Computed values

Zn<sub>4</sub>MnHf<sub>5</sub> (space group No. 123)
functional: DFT (r2SCAN)
K<sub>0</sub>: 133 GPa